First-principles data

Within r2SCAN with HSE06 band edges, F on O's site in Ca2ZnO3 [Cmc21] (site 4a at 0 0.37 0.05, in the growth that favours it most) is found to have a formation energy E_f of the defect with charge +1 for a Fermi level at the top of the valence band of -2.17 eV and a formation energy E_f of the defect with charge -1 for a Fermi level at the top of the valence band of 5.17 eV. C on Si's site next to interstitial N in diamond cubic Si [Fd-3m] was studied in r2SCAN, where its binding energy ((C_{Si}–N_{i})⁺¹ formed from C_{Si}⁰ + N_{i}⁺¹, energy cost of separating the pair) equals 0.75 eV, its binding energy ((C_{Si}–N_{i})⁰ formed from C_{Si}⁰ + N_{i}⁰, energy cost of separating the pair) equals 0.82 eV and its binding energy ((C_{Si}–N_{i})⁻¹ formed from C_{Si}⁰ + N_{i}⁻¹, energy cost of separating the pair) equals 0.72 eV. Within r2SCAN+rVV10 with HSE06 band edges, a Cd monovacancy (V_{Cd}) in ordered CdSe0.5S0.5 [P-4m2] is found to have a transition level (+2/0) above Ev of 0.37 eV, a transition level (+2/0) below Ec of 1.39 eV, a double acceptor level (-1/-2) above Ev of 1.13 eV and a double acceptor level (-1/-2) below Ec of 0.63 eV. Within r2SCAN, a neutral Se monovacancy (V_{Se}) in Cu3SbSe4 [I-42m] (Se-rich) is found to have an E_f of 1.05 eV. Within r2SCAN, V_{Ta}-mediated Ti_{Ta} diffusion in bcc Ta is found to have a ΔEm for 3D migration of 0.84 eV, an energy of the highest saddle point for an impurity jump of 0.59 eV, a diffusion activation energy Q of 3.71 eV, a vacancy formation energy (VFE) of 3.05 eV and a dopant–vacancy binding energy (positive for a bound pair) of 0.17 eV. Sb incorporated on the Ge sublattice (Sb_{Ge}) in monoclinic Cu2GeS3 (in the growth that favours it most) was studied in r2SCAN with HSE06 band edges (remark: further charges may be stable), where its formation energy E_f of the defect with charge -1 for a Fermi level at the top of the valence band equals 2.17 eV. a monazite-type LaVO4(011) slab (outermost layer O, subsurface O and LaV) was studied in r2SCAN, where its filled surface-state level above Ev equals 0.15 eV and its average surface stress (fxx + fyy)/2 (positive in tension) equals 1.3 N/m. Within r2SCAN with HSE06 band edges, a native O interstitial (O_{i}) in SrSiO3 [P-1] (in the growth that favours it most) is found to have a formation energy E_f of the defect with charge +1 for a Fermi level at the top of the valence band of 1.75 eV, a formation energy E_f of the defect with charge 0 for a Fermi level at the top of the valence band of 2.55 eV, a formation energy E_f of the defect with charge -1 for a Fermi level at the top of the valence band of 5.25 eV and a formation energy E_f of the defect with charge -2 for a Fermi level at the top of the valence band of 8.42 eV. Within r2SCAN+rVV10, a self-trapped hole in ZrSnF6 [P2/c] is found to have an EST of 1.16 eV, an Et − Ev of 2.67 eV, an energy cost of the lattice distortion of 1.51 eV and a hopping barrier of 0.40 eV. The H interstitial (H_{i}) in Ba(AsF6)F [P-1] (in the growth that favours it most) was studied in r2SCAN with HSE06 band edges, where its formation energy E_f of the defect with charge +1 for a Fermi level at the top of the valence band equals -3.17 eV, its formation energy E_f of the defect with charge 0 for a Fermi level at the top of the valence band equals 1.73 eV and its formation energy E_f of the defect with charge -1 for a Fermi level at the top of the valence band equals 5.54 eV. Within r2SCAN with HSE06 band edges, V on Zn's site in YZnPO [R-3m] is found to have a double acceptor level (-1/-2) above Ev of 1.80 eV and a double acceptor level (-1/-2) below Ec of 0.24 eV. Within r2SCAN+rVV10, Ca2IrB [R3m] is found to have a layer strain upon isolation from the bulk of 0.8 %, a stacking period per layer in the parent crystal of 7.73 Å and a shortest interlayer contact of 4.07 Å.